[LDA] hexagonal Ti5Sn3 (P63/mcm, #193), substitutional lanthanum impurity at the titanium site (LaTi) (15-fold site), substitution level 1/20 (remark: doubtful: it includes the strain energy of another functional's geometry): substitution energy = 0.5 eV